[r2SCAN+rVV10//rev-vdW-DF2] NH2 adsorbed on Ru(0001) precovered with 1.9 chd per nm², 1.59 nm² cell, chd: 1,3-cyclohexadiene (remark: the same calculation in rev-vdW-DF2 missed its lab check on clean surfaces; the clean surface's cell may differ in width): change in adsorption energy from the clean surface (positive if weaker) = 0.21 eV
[RPBE//rev-vdW-DF2] Mo(cyclo[CCHCHCHCHCH])(C6H6) adsorbed on Mo(110) precovered with 11.4 O per nm², 1.75 nm² of surface per periodic cell (remark: the same calculation in rev-vdW-DF2 missed its lab check on clean surfaces; the layer rearranges into a higher form than its reference, and a lower one may exist; the layer has a lower arrangement that the search missed; it binds differently on the clean surface): change in adsorption energy from the clean surface (positive if weaker) = 2.07 eV